1. amorphous In-Ga-Zn-O (In:Ga:Zn = 2:2:1), Ga atom (bonded to 4 O; 3.82 Å from the defect) at interstitial H (charge -1; as H on metal; nearest metals Ga at 1.6 Å, In at 2.5 Å, Zn at 3.3 Å, Zn at 3.3 Å and In at 3.3 Å): DFT-r2SCAN (remark: such values missed their lab check; a learned potential made the glass; usually not the lowest form at this charge) nuclear quadrupole coupling constant C_Q of ⁷¹Ga -16.7 MHz, ηQ 0.54
2. S substituting for Cu at the metastable form of the coincidence interface of Al-terminated θ-CuAl2(001) with N-terminated WC-type TaN(0001), most stable site, solute coverage 1 atom per 1.08 nm², 3:15 coincidence cell, 15° rotation, TaN strained 0.1% and -3.7%: DFT-r2SCAN (remark: an idealized interface, with no sites tried inside the TaN; the clean interface may be only metastable; a lower structure may exist) d_min(S-Cu) at the S solute 2.24 angstrom, d_min(S-Al) at the S solute 2.30 angstrom, Bader charge of solute S -1.21 e, Voronoi volume of the S solute 18.7 Å3
3. CH4 on the fully Si–H terminated Si(111) surface, molecular adsorption, coverage 0.87 nm⁻²: r²SCAN+rVV10 net Bader charge of the adsorbate -0.01 e, adsorption-induced vacuum level shift -0.02 eV
4. SiF3-OSi(OH)3 + NH2OH(aq) (Si–O cleavage, attack via the etchant's O, SiO2 cluster model), microsolvated by 3 extra waters, 1 mol/L etchant, associative route: ωB97M-V/SMD//B3LYP-D4 (remark: this method missed its lab check) relative free energy of the product complex (PC) at 25 °C, with the sum of the isolated reactants set to zero -13.6 kJ mol⁻¹
5. Ca and Hf co-doped wurtzite Al0.75Sc0.25N (2.08% and 2.08% of cation sites, respectively), cell and ions relaxed to zero stress, single Al34Sc12HfCaN48 SQS cell: HSE06 on r²SCAN+rVV10 geometries (remark: this method missed its lab check) theoretical band-gap energy (counting any defect levels) 4.69 eV
6. W(100) without adsorbates, one impact of a neutral 25 eV He atom, target at 0 K, bombarded at normal incidence, line of incidence 1.36 Å from W in the surface plane and 1.23 Å from W 1.5 Å beneath it, depth zero at the highest host atom, negative on the vacuum side: r²SCAN molecular dynamics (remark: one trajectory, not a mean) distance of the incident particle from the nearest target atom 67.2 fs into the simulation 3.57 angstrom
7. bare TiN(100) slab, reaction [C5H7O2]* + Hf(NMe2)4 → NMe2* + [C5H7O2]Hf(NMe2)3* (Hf(NMe2)4 = tetrakis(dimethylamido)hafnium) at a full inhibitor layer of acetylacetone (enol) (bound by Hacac → C5H7O2* + ½ H2; 3.4 per nm²), supercell area of 1.78 nm²: r²SCAN+rVV10 (remark: not checked against measurements; from a constrained structure, not a true saddle) energy of the transition state with respect to the separated reactants 2.91 eV
8. single Ru adatom at an W-decorated B step of Ru(0001) (triangular microfacet, W in every third edge site): r²SCAN+rVV10 (remark: this method missed its lab check on barriers; the program warned about an electronic state; the slab's magnetism may be an artefact; the added element's arrangement is assumed) Ea for hopping on the upper terrace 0.562 eV, step-edge diffusion barrier (hopping along the step's foot) 0.652 eV, barrier for adatom descent by rolling over the step edge, from the upper-edge site 0.677 eV, Ehrlich–Schwoebel barrier for hopping (step-descent saddle energy minus terrace saddle energy) 0.072 eV, Ehrlich–Schwoebel barrier for exchange (step-descent saddle energy minus terrace saddle energy) 0.234 eV
9. Si2H6* → SiH3SiH2* + H* on Mo(110) precovered with 7.1 F/nm², A = 1.12 nm²: harmonic transition-state theory on optB88-vdW//rev-vdW-DF2 (remark: the same calculation in rev-vdW-DF2 missed its lab check on clean surfaces' barriers; the layer rearranges into a higher form than its reference, and a lower one may exist; an adsorbate has partly split; the barrier may be far too high, as the path may not begin at the reactant's lowest pose) log10 of the reverse rate constant in s⁻¹ at 300 °C, per site at unit coverages 1.6
10. ionizing electron collision that splits a free BaS molecule to give S + Ba⁺ + 2e: CCSD(T)//ωB97X-D3(BJ) (remark: not checked against measurements) thermochemical onset at 0 K 9.42 eV
11. neutral Si–N hydrolysis of Si(NHSiH3)F2-NHSiH3 (Si3N4 cluster model) in water, pure water, 3 explicit water molecules added, via the associative pathway: ωB97M-V/SMD//B3LYP-D4 (remark: this method missed its lab check; ωB97M-V's Si-N barriers are far below those from measured etch rates) gas-phase electronic term ΔE‡_gas of the Gibbs energy of activation at 25 °C -22.5 kJ mol⁻¹, continuum solvation component of the Gibbs free energy barrier at 25 °C -10.2 kJ mol⁻¹, zero-point vibrational energy (ZPVE) contribution to the Gibbs energy of activation at 25 °C 14.1 kJ mol⁻¹, thermal correction to ΔH‡ at 25 °C (ZPE not included) -4.9 kJ mol⁻¹, ΔG‡ − ΔH‡ at 25 °C (entropic term, −TΔS‡) 56.8 kJ mol⁻¹
12. gas-phase reaction Hf(CH3O)(MeCp)2(CH3) + SiH3OH → Hf(OSiH3)(MeCp)2(CH3) + CH3OH, second reactant: a molecular model of a lone silanol, in its smallest model; surface modeled: silica: ωB97X-D3(BJ) Δ‡S at 298 K and 1 bar (singlet PES, referenced to separated reactants) -190.8 J/(mol K), zero-point energy correction to the activation enthalpy from separated reactants (singlet pathway) 0.1 kJ mol⁻¹
13. gas-phase reaction BiMe2Ph → BiMe2 + Ph: a collision-limit estimate on ωB97M-V//PBE0-D3(BJ) (remark: not checked against measurements) log₁₀ of the upper-bound high-pressure-limit rate coefficient in s⁻¹ at 200 °C -9.1, log₁₀ of the upper-bound high-pressure-limit rate coefficient in s⁻¹ at 300 °C -4.2, log₁₀ of the upper-bound high-pressure-limit rate coefficient in s⁻¹ at 400 °C -0.8
14. hydroxylated monoclinic HfO2(-111) slab carrying 2.3 bridging and 2.3 terminal OH groups per square nanometer, band of the antisymmetric C-H stretch of CH3 bonded to Si (6 modes per cell) at the reacting site after the step O-H* + SiMe3Cl → O-SiMe3* + HCl, simulation cell of 1.3 nm²: r²SCAN+rVV10 (remark: such values missed their lab check in r2SCAN+rVV10; the product may have lower forms) lowest harmonic frequency in the band 3055 cm^-1, ω_harm (highest mode of the band) 3097 cm^-1
15. clean NiSi(010) slab (Miller indices referred to the Pnma cell with b shortest), surface Ni atom (bonded to H and 4 Si, and to Si of the adsorbate; 0.3 Å above the adsorbate-free surface's top heavy atom) beside intact adsorbed SiH(NMe2)3, surface coverage 0.89 nm⁻²: r²SCAN ΔSCF on r²SCAN+rVV10 geometries (remark: its lab check passed, but had no case like this; the thin slab distorts; the surface is metastable, as it has a lower form; at best metastable, as a reacted form is lower) Ni 2p3/2 binding energy shift relative to the substrate peak 0.07 eV, Ni 2p3/2 initial-state shift vs. the substrate line -0.05 eV, Ni 2p3/2 final-state shift vs. the substrate line 0.12 eV
16. Y-doped wurtzite GaN with Y on 16.7% of cation sites, (0001)-oriented film at -1% epitaxial strain, biaxial, one Ga40Y8N48 special quasirandom structure, uniform switching through the hexagonal layered (h-BN-type) phase: DFT (LDA) spontaneous polarisation along c, taken as half the switched charge 127.7 μC cm⁻²